Simulation summary

Crystal, Space group, Case, Method, Remark, Result
gaseous Hf(NMe2)3(OH), -, name: tris(dimethylamido)(hydroxo)hafnium, B2GP-PLYP-D3(BJ)//ωB97X-D3(BJ), not checked against measurements; more diffuse functions might bind the anion more; the ion is at best metastable, EA (adiabatic) -0.64 eV; vertical detachment energy of the anion 0.22 eV
wurtzite AlN, -, "O at an interstitial site, charge -1, spin 1/2, about Cs symmetry, nucleus: N with 4 Al at 1.77 to 2.05 Å and 1 O at 2.03 Å, with the most spin", hybrid DFT (HSE06), this charge is never the stable one, isotropic hyperfine parameter A_iso of ¹⁴N 22.3 MHz; ¹⁴N dipolar HFCC A_dip (A∥ = A_iso + 2A_dip) 32.3 MHz; e²Qq/h (¹⁴N) 3.86 MHz; electric field gradient asymmetry parameter 0.07; local spin population from Voronoi analysis 0.590 electrons; s-orbital spin population in the atom's PAW sphere 0.016 electrons
Pca2_1 HfO2 (011) slab in vacuum (8 cation layers), -, "polar axis [001], Cl-substituted surfaces, 1 O per 37 Å² on each face exchanged for 2 Cl apiece", LDA on r2SCAN+rVV10 geometries, not checked against measurements; includes the effect of the field from its faces' net charge; it may have no barrier to the lower form; only metastable, "excess energy normalised to surface area, averaged over both sides, taking the crystal and free HCl and H2O at 0 K as zero 0.919 J m⁻²; energy with respect to the bulk monoclinic (P21/c) phase and isolated HCl and H2O molecules at 0 K 314.8 meV per cation"
gas-phase reaction Al(EtCp)Cl2 → AlHCl2 + cyclo[C(CHCH3)CHCHCHCH], -, -, PBE0-D3(BJ), not checked against measurements, reaction enthalpy at 298 K 203.4 kJ mol⁻¹; entropy of reaction at 298 K and 1 bar 179 J/(mol K)
"Tc–Pb pair (neutral atoms, isolated)", -, "unrestricted formalism, lowest electronic state obtained", scalar-relativistic r2SCAN, -, ⟨S²⟩(R = 0.9 Å) 0.76; ⟨S²⟩(R = 1 Å) 0.75; ⟨S²⟩(R = 1.1 Å) 0.75; ⟨S²⟩(R = 1.2 Å) 0.76; ⟨S²⟩(R = 1.3 Å) 0.76; ⟨S²⟩(R = 1.4 Å) 0.75
formerly bare MgO(100) after exchanging 5.7 O per nm² for Br at 2 Br per O, -, simulation cell with a 1.41 nm² cross-section parallel to the surface, HSE06//r2SCAN+rVV10, "a rebuilt layer, which a real surface needn't reach", VBM of the upper half of the slab vs. vacuum -7.71 eV; CBM of the slab's upper half vs. vacuum -2.61 eV
CoSi2 (cobalt silicide), Fm-3m, stoichiometric compound, PBEsol + transition-state theory with r2SCAN vibrations, the same calculation in r2SCAN missed its lab check on diffusion in compounds; a lower path may exist, "diffusion activation energy Q of Si for net transport, not tracer diffusion, at 300 °C 3.42 eV"
GaEt3 adsorbed on β-Si3N4(0001) with 6.0 NH2 and 6.0 NH per nm², -, "coverage 0.67 per nm², intact", r2SCAN+rVV10, not checked against measurements, adsorption energy (negative if bound) -1.21 eV
SiCl4* → SiCl3* + Cl* on Mo(321), -, -, r2SCAN+rVV10//rev-vdW-DF2, the same calculation in rev-vdW-DF2 missed its lab check; further bonds break past the saddle, "activation energy (Ea) relative to the adsorbed reactant state 0.10 eV; transition-state level on the energy profile, with the gas-phase reactant as zero -0.79 eV"
Si, Fd-3m, "tensile axis [100], superimposed isotropic tension held at 2 GPa, remaining stresses relaxed, with the hydrostatically expanded crystal as the stress and strain reference", RPBE, -, true stress σ at a tensile strain of 1% 1.21 GPa; true stress σ at a tensile strain of 2.5% 3.04 GPa; true stress σ at a tensile strain of 5% 6.13 GPa; true stress σ at a tensile strain of 7.5% 9.22 GPa; true stress σ at a tensile strain of 10% 12.2 GPa; true stress σ at a tensile strain of 12.5% 15.1 GPa
zinc blende AlN with In on 41.7% of the cation sites, -, "stress-free, one quasi-random Al28In20N48 cell", r2SCAN+rVV10, -, ECN of Al 4.0; average first-shell bond length of Al 1.909 Å; ECN of In 4.0; average first-shell bond length of In 2.137 Å; ECN of N 3.6; average first-shell bond length of N 1.968 Å
In–O bond rupture by aqueous H3PO4 attack on indium silicate modeled as the [In(OH)3–OSi(OH)3]⁻ cluster, -, "with 3 extra explicit water molecules and 1 M etchant, route where the new group first attaches to the metal", r2SCAN-D4/SMD//B3LYP-D4, "this method missed its lab check; includes the metal's uptake of water; the metal may hold too few waters; forms with a further bridge, which can be much lower, were left out", "complexation free energy at 25 °C (reactant complex minus separated reactants) -64.8 kJ mol⁻¹; relative Gibbs energy of intermediate 1 (bond intact, new group other than H2O on the metal center, 25 °C, separated reactants = 0) -80.9 kJ mol⁻¹; Gibbs energy ΔG of transition state 2 (transfer of hydrogen) relative to the infinitely separated reactants at 25 °C -67.3 kJ mol⁻¹; free energy of intermediate 2, with the bond unbroken and a new non-aqua ligand on the metal centre, relative to the isolated reactants at 25 °C -69.5 kJ mol⁻¹; Gibbs free energy of TS3 (In-O bond cleavage) relative to the separated reactants at 25 °C -45.5 kJ mol⁻¹; free energy of the product complex with respect to the isolated reactants at 25 °C -57.1 kJ mol⁻¹"
"Ru(0001), with a full layer of H in fcc hollows", -, "S atom (bonded to 3 Ru of the surface) of adsorbed atomic S, coverage 0.99 per nm²", r2SCAN+rVV10, -, sulfur–ruthenium bond distance to the surface 2.30 Å; height relative to the topmost heavy atom of the surface before adsorption 1.8 Å
gaseous CH3CHNCH3, -, -, PBE0-D3(BJ), -, total dipole moment 1.49 D; E(HOMO) -7.21 eV; computed HOMO–LUMO energy gap 7.12 eV; zero-point vibrational energy (ZPVE) 252.8 kJ mol⁻¹; standard molar entropy at 298 K 294 J/(mol K)
OH-terminated α-cristobalite SiO2(101) with 4.9 single Si-OH groups per nm², -, "band of the antisymmetric deformation of CH3 bonded to O (6 modes per cell) at the reacting site after the step O-H* + Hf(OMe)4 → O-Hf(OMe)3* + MeOH, cell covering 1.6 square nanometres", rev-vdW-DF2, such values missed their lab check in r2SCAN+rVV10; the product may have lower forms, intensity-weighted mean harmonic frequency 1441 cm⁻¹
the reaction CH3N(CH2)CHCHN(CH2)CH3* → CH3N(CH2)CHCHN(CH2)CH2* + H* on Ni-terminated δ-Ni2Si(100) (axes b < a < c), -, -, RPBE//rev-vdW-DF2, not checked against measurements, ΔrE for separately adsorbed species 0.72 eV
a-Ga-Zn-O (cation ratio Ga:Zn = 1:5), -, "Zn atom (neighbours O at 1.94, 1.95, 1.98 and 2.02 Å; nearest metal Zn at 2.90 Å; 4.73 Å from the defect) at an O vacancy holding one H (charge 0; as H on metal; the missing O was bonded to 1 Ga and 3 Zn; nearest metals Ga at 1.6 Å, Zn at 2.0 Å, Zn at 2.1 Å, Zn at 2.8 Å and Ga at 3.2 Å)", HSE06 on r2SCAN geometries, a learned potential made the glass; this form is never the stable one in HSE06, s-orbital spin population in the atom's PAW sphere 0.002 electrons; atomic p spin population (PAW sphere) 0.001 electrons; d-orbital spin population in the atom's PAW sphere 0.001 electrons
the aqueous cleavage of the Si-N bond of Si(CH3)(NH2)2-NHSiH3 (a cluster model of SiCN) by HF with H3O⁺, -, "3 further explicit waters, etchant at 1 mol/L, its parts already together, associative path", ωB97M-V/SMD//B3LYP-D4, this method missed its lab check, "ΔE_elec of the reactant complex vs. separated reactants -112.0 kJ mol⁻¹; ΔE_elec of TS1 (Si-F formation) vs. separated reactants -113.8 kJ mol⁻¹; electronic energy of the first intermediate (adduct) relative to the separated reactants -185.9 kJ mol⁻¹; electronic energy change from the isolated reactants to transition state 2 (2 transfers of hydrogen) -133.8 kJ mol⁻¹; electronic energy ΔE of intermediate 2 (adduct) referenced to the free reactants -138.3 kJ mol⁻¹; ΔE(TS3, H transfer) relative to isolated reactants -132.1 kJ mol⁻¹"
gas-phase reaction AsO2I⁻ → AsO2 + I⁻, -, -, ωB97M-V//ωB97X-D3(BJ), not checked against measurements, dissociation energy at 0 K 1.59 eV
a-InGaZnO (In:Ga:Zn = 2:1:2), -, "O atom (bonded to 3 In and 1 Zn at 1.98 to 2.27 Å), defect-free quenched configuration #1", r2SCAN with semicore states, such values missed their lab check; a learned potential made the glass, electric quadrupole coupling constant C_Q of the O-17 nucleus 1.27 MHz
a-InGaZnO (In:Ga:Zn = 1:3:6), -, "O atom (bonded to 1 In, 1 Ga and 1 Zn; 3.46 Å from the defect) at an O vacancy holding two H (charge 0; as two H on metals; the missing O was bonded to 1 In, 1 Ga and 1 Zn; nearest metals Ga at 2.2 Å, Zn at 2.2 Å, In at 2.3 Å, Zn at 3.3 Å and Zn at 3.5 Å)", DFT (r2SCAN), not checked against measurements; a learned potential made the glass; with the core hole its sign may differ, initial-state O 1s core-level binding energy shift relative to the O average in the defect-free film -0.28 eV; initial-state O 1s core-level shift (CLS) from the same atom's binding energy in the pristine structure -0.03 eV
additional H atom in a-Cu50Zr50, -, "one simulated sample, most stable site, local environment of Zr at 2.03, 2.06, 2.08 and 2.09 Å, neglecting zero-point motion", RPBE on rescaled r2SCAN geometries, the same calculation in r2SCAN missed its lab check on diffusion barriers; a learned potential made the glass, solution energy per atom at the most stable site relative to H2 gas -0.64 eV
amorphous Ga-Zn oxide (Ga:Zn = 1:1), -, nearest metal to an H on metal at interstitial H (charge -1), r2SCAN ΔSCF, "not checked against measurements; a learned potential made the glass; without the cell's charged background, about 0.2 eV higher per unit of positive charge; some sites include a lasting rearrangement of the glass; most sites probably have a lower form", "mean Zn 2p core-level binding-energy shift over 6 Zn sites (relative to the Zn mean in the defect-free film) -0.03 eV; lowest Zn 2p binding energy shift among 6 Zn sites with respect to the Zn average in the defect-free film -0.52 eV; Zn 2p chemical shift with respect to the average Zn 2p binding energy in the defect-free film, highest of 6 sites where that atom is zinc 0.40 eV"
Pca2_1 Hf0.5Zr0.5O2 (001) slab in vacuum (6 cation layers), -, "polarization along c, Hf and Zr on alternating planes, (1×2) surface cell of 53 Å² with 3 OH⁻ bound to the positive side and 3 H⁺ to the negative side", HSE06 on r2SCAN+rVV10 geometries, not checked against measurements; includes the effect of the field from its faces' net charge, "slab energy in excess of the bulk crystal and free H2O at 0 K, divided by the total area of both surfaces 0.763 J m⁻²; excess energy over the bulk monoclinic (P21/c) polymorph and free H2O molecules at 0 K 277.0 meV per cation"
a-Al2O3 (7.2 OH/nm²), -, "reaction O-H* + MoO2Cl2 → O-MoO2Cl* + HCl at a full inhibitor layer of CF3COOH (bound by CF3COOH + OH* → C2O2F3* + H2O; 3.6 per nm²), cell footprint 1.11 nm²", HSE06-D3(BJ)//r2SCAN+rVV10, not checked against measurements; one patch of a glass that a learned potential made; other bonds change too; the slab has a lower form, adsorbed-product state energy with respect to the isolated reactants 0.08 eV; net reaction energy with reactants and products at infinite separation 0.09 eV
reaction Al(C2H5)(EtCp)* → Al(C2H5)* + (EtCp)* on Al/Ni-terminated NiAl(110), -, -, rev-vdW-DF2, this method missed its lab check, activation energy (Ea) relative to the adsorbed reactant state 0.33 eV
amorphous In-Ga-Zn oxide (In:Ga:Zn = 1:3:2), -, "O atom (neighbours Ga at 1.87 Å (which has 4 O), Zn at 2.01 Å (5 O), In at 2.14 Å (4 O); 5.27 Å from the defect) at an O vacancy holding one H (charge 0; as H on metal; the missing O was bonded to 2 Ga and 1 Zn; nearest metals Ga at 1.9 Å, Zn at 1.9 Å, Ga at 2.5 Å, Ga at 3.2 Å and In at 3.4 Å)", LAK on r2SCAN geometries, a learned potential made the glass; this form is never the stable one in HSE06, s-orbital spin population in the atom's PAW sphere 0.012 electrons; atomic p spin population (PAW sphere) 0.093 electrons
the gas-phase dissociative electron attachment e⁻ + IrO2I2 → IrO2I + I⁻, -, -, CCSD(T)//ωB97X-D3(BJ), not checked against measurements; some of this molecule's thresholds have a large triples correction, thermochemical threshold Eth(0 K) -2.61 eV
zinc-blende-type GaN alloyed with Sc at a cation fraction of 8.33%, -, "σ = 0, single SQS configuration, Ga44Sc4N48", r2SCAN+rVV10, -, cell volume divided by the number of cation sites 23.10 Å³
TiN(001)–amorphous ZrO2–TiN(001) junction with O added at an areal density of 5.2 nm⁻², -, O atom (bonded to 2 Ti at 1.88 to 2.13 Å and 2 Zr at 2.31 to 2.68 Å; 1.8 Å into the amorphous ZrO2 from the electrode's outer plane) in a stack, PBEsol ΔSCF on r2SCAN geometries, atoms' shifts narrowly missed their lab check; one small model of the interface; the shift's zero is unsure by a few tenths of an eV, "ΔBE(O 1s) vs. the mean in amorphous ZrO2 at 3–5.5 Å from the metal -0.59 eV; initial-state O 1s binding-energy shift, referenced to the average in the a-ZrO2 at 3–5.5 Å from the metal 0.16 eV; screening contribution to the O 1s binding energy shift relative to the average at 3–5.5 Å from the metal in amorphous ZrO2 -0.75 eV"
SiClI3/Mo3Si(110) (Si-terminated), -, -, rev-vdW-DF2, "this method missed its lab check on binding energies; some starts fell apart, so it may be short-lived", Gibbs adsorption energy within the harmonic approximation at 200 °C and 10 Pa -1.07 eV; Gibbs adsorption energy within the harmonic approximation at 300 °C and 10 Pa -0.80 eV; Gibbs adsorption energy within the harmonic approximation at 400 °C and 10 Pa -0.53 eV
gas-phase reaction AlH2Cl → AlCl + H2, -, -, ωB97M(2)//PBE0-D3(BJ), the same calculation in ωB97M-V missed its lab check on main-group barriers; the program warned about an electronic state, activation enthalpy at 298 K (one step) 334.7 kJ mol⁻¹